DFT results

Calculations on intermetallic Au₅Ag₆In₃ in P3m1 with r2SCAN yield a density of states N(E) averaged over approximately E_F ± 0.4 eV of 0.253 states/eV per atom.

Calculations on Hf₃Nb₄C₃N₄ in Cm with r2SCAN yield a density of states N(E) averaged over approximately E_F ± 0.4 eV of 0.313 states/eV per atom.

Calculations on NbO2 in C2/m with r2SCAN+rVV10 yield a density of states N(E) averaged over approximately E_F ± 0.4 eV of 0.267 states/eV per atom.

Calculations on Nb₂TiRuO₈ (niobium titanium ruthenium oxide) in P2/m with LDA yield a density of states N(E) averaged over approximately E_F ± 0.4 eV of 0.403 states/eV per atom, a near-E_F spin polarization of -10.42 % and a largest on-site spin moment of 0.284 μB.

With vdW-DF-cx, we obtain for Ta₂MoSe₈ (tantalum molybdenum selenide) in Cmmm a density of states N(E) averaged over approximately E_F ± 0.4 eV of 0.580 states/eV per atom.

When HgMn (Pm-3m) is measured, the ordered moment is 3.7 μB (powder, for Mn, neutron diffraction). With PBE, we obtain for CsCl-type HgMn in Pm-3m a density of states N(E) averaged over approximately E_F ± 0.4 eV of 0.587 states/eV per atom and a largest on-site spin moment of 3.564 μB.

Calculations on LiNbSe₃ (lithium niobium selenide) in C2 with r2SCAN yield a density of states N(E) averaged over approximately E_F ± 0.4 eV of 0.306 states/eV per atom and an energy difference ΔE with respect to the C2/m ordered configuration of 54.16 meV per atom.

With PBE+D3(BJ), we obtain for NbMo₃S₈ (niobium molybdenum sulfide) in Imm2 (-0.5% isotropic strain within the (001) plane) (remark: doubtful) a density of states N(E) averaged over approximately E_F ± 0.4 eV of 0.240 states/eV per atom.

With r2SCAN+D3(BJ), we obtain for NbW₃S₈ (niobium tungsten sulfide) in Pmm2 (+1.2% isotropic strain within the (010) plane) a density of states N(E) averaged over approximately E_F ± 0.4 eV of 0.208 states/eV per atom, a strain energy of 4.649 meV per atom and a mean in-plane stress σ_∥ (positive = tensile) of 3.368 GPa.

Calculations on intermetallic TaNb₂Mo₃Co₇ in R3m with r2SCAN yield a density of states N(E) averaged over approximately E_F ± 0.4 eV of 0.998 states/eV per atom, a near-E_F spin polarization of -20.83 % and a largest on-site spin moment of 1.913 μB.

With PBEsol, we obtain for TaNb₂N₃ (tantalum niobium nitride) in P2/m a density of states N(E) averaged over approximately E_F ± 0.4 eV of 0.439 states/eV per atom.

With PBE+D3(BJ), we obtain for As₈Te₉ in R-3m (-0.5% isotropic strain within the (0001) plane) a density of states N(E) averaged over approximately E_F ± 0.4 eV of 0.185 states/eV per atom, a strain energy of 0.384 meV per atom and a mean in-plane stress σ_∥ (positive = tensile) of -0.475 GPa.

With PBE+D3(BJ), we obtain for MoReS₄ (molybdenum rhenium sulfide) in C2/m a density of states N(E) averaged over approximately E_F ± 0.4 eV of 0.413 states/eV per atom.

With PBEsol, we obtain for Hf3TaTi2N6 in C2/m (-1.5% biaxial strain in the (001) plane) a density of states N(E) averaged over approximately E_F ± 0.4 eV of 0.394 states/eV per atom, a strain energy of 9.476 meV per atom and a mean in-plane stress σ_∥ (positive = tensile) of -9.669 GPa.

Calculations on VSi3C4 in P3m1 (on the lattice of TaSi3C4) with GFN1-xTB (tight binding) yield a density of states N(E) averaged over approximately E_F ± 0.4 eV of 0.632 states/eV per atom.

With GFN1-xTB (tight binding), we obtain for TaWMo2Se8 in Pmm2 (+3% biaxial strain in the (010) plane, other dimensions held) a density of states N(E) averaged over approximately E_F ± 0.4 eV of 0.311 states/eV per atom, a strain energy of 18.13 meV per atom and a mean in-plane stress σ_∥ (positive = tensile) of 4.733 GPa.

Calculations on Zr6CAs5 in C2/m with PBE (remark: doubtful) yield a density of states N(E) averaged over approximately E_F ± 0.4 eV of 0.350 states/eV per atom.

Calculations on CrMoN2 in P-3m1 (P-3m1 order with 62% unlike pairs) with PBE (remark: doubtful: the cells may differ in a second way, such as a distortion that only some of them made, so their differences needn't come from the stated change) yield a density of states N(E) averaged over approximately E_F ± 0.4 eV of 0.634 states/eV per atom and an energy difference ΔE with respect to the Cc ordered configuration of 1.832 meV per atom.

Calculations on MoVSe4 in Pc with PBE yield a density of states N(E) averaged over approximately E_F ± 0.4 eV of 0.710 states/eV per atom, a near-E_F spin polarization of 25.15 % and a largest on-site spin moment of 1.336 μB.

With r2SCAN, we obtain for MoReS₂Te₂ in Imm2 (+1.2% isotropic strain within the (001) plane) a density of states N(E) averaged over approximately E_F ± 0.4 eV of 0.422 states/eV per atom, a strain energy of 1.668 meV per atom and a mean in-plane stress σ_∥ (positive = tensile) of 0.935 GPa.

Calculations on Pd₂TeSe₃ in P2₁ (-1.5% isotropic strain within the (010) plane) with PBEsol yield a density of states N(E) averaged over approximately E_F ± 0.4 eV of 0.555 states/eV per atom, a strain energy of 2.966 meV per atom and a mean in-plane stress σ_∥ (positive = tensile) of -1.581 GPa.

Calculations on Sn5Si3C4 in Pm (on the lattice of Ge5Si3C4) with revTPSS yield a density of states N(E) averaged over approximately E_F ± 0.4 eV of 0.114 states/eV per atom.

With PBEsol, we obtain for HfPd3 in R-3m (on the lattice of HfNi3) a density of states N(E) averaged over approximately E_F ± 0.4 eV of 0.178 states/eV per atom.

With WC, we obtain for Co2Si in Pnma (spins ferromagnetic) a density of states N(E) averaged over approximately E_F ± 0.4 eV of 0.997 states/eV per atom, a near-E_F spin polarization of -6.20 % and a largest on-site spin moment of 0.349 μB.